gaseous Hf(GeH3)(NMe2)3⁻, doublet, anion of: tris(dimethylamido)(germyl)hafnium by ωB97X-D3(BJ) (remark: the ion is at best metastable) -> interatomic distance d(Hf-Ge) 2.777 Å, shortest center-to-ligand Hf-N distance 2.081 Å, longest centre–ligand distance r_max(Hf–N) 2.098 Å, smallest angle between Hf–Ge and Hf–N bonds at the same Hf atom 95 degrees, largest ∠Ge–Hf–N 140 degrees, minimum N-Hf-N angle 100 degrees